With LAK on r2SCAN geometries, we obtain for an O atom (bonded to 2 Ga and 1 Zn; 2.50 Å from the defect) at interstitial H (charge +1; as a hydroxyl; nearest metals In at 2.5 Å, Zn at 2.6 Å, Zn at 2.8 Å, Ga at 2.9 Å and Zn at 3.2 Å) in InGaZnO₄ (amorphous, low density, 5.53 g/cm³) (remark: such values missed their lab check; a learned potential made the glass) a C_Q (e²qQ/h) of ¹⁷O of 4.40 MHz.